DFT results

orthorhombic Fe2NiIr in Pmmm, #47
functional: r2SCAN
volume: 13 Å³/atom

tetragonal V2NiRh in I4/mmm, #139
functional: r2SCAN
mean Bader charge (V): 0.91 e
mean Bader charge (Ni): -0.63 e
mean Bader charge (Rh): -1.20 e